InSbSe (Pm, No. 6) was studied in r2SCAN+rVV10, where its cell volume per atom equals 33.4 Å³ per atom.
Within r²SCAN, Li4O5Ta (I4/m, No. 87) is found to have a cell volume per atom of 9.0 Å³ per atom.
Within r²SCAN, GeTe8V4 (F-43m, No. 216) is found to have a cell volume per atom of 27.0 Å³ per atom.
Nb2O6Ra (Pbam, No. 55) was studied in r²SCAN, where its cell volume per atom equals 14.3 Å³ per atom.